DFT results

ordered Sn0.125Si0.875 [Cm], biaxially strained by +1.6% in the (001) plane by PBEsol => lowest optical phonon at the zone centre (negative if imaginary) 68.63 cm⁻¹
Ag1 As1 F6 Rb2 [Fm-3m] by r2SCAN => lowest optical phonon at the zone centre (negative if imaginary) -45.02 cm⁻¹, mean electronic relative permittivity 2.842, long-wavelength refractive index (mean over directions) 1.686, birefringence (extraordinary less ordinary index) 0.000
antiperovskite Sr3SnO [Pm-3m] by LDA => lowest optical phonon at the zone centre (negative if imaginary) 85.14 cm⁻¹
ordered Sc0.5In0.5N [R-3m], P = 15 GPa by PBEsol => lowest optical phonon at the zone centre (negative if imaginary) 162.1 cm⁻¹, mean lattice thermal conductivity at 300 K 22.90 W/(m K), lattice thermal conductivity across the c axis at 300 K 23.86 W/(m K), lattice thermal conductivity along the c axis at 300 K 20.99 W/(m K), mean lattice thermal conductivity at 300 K with a single isotope of each element 22.94 W/(m K)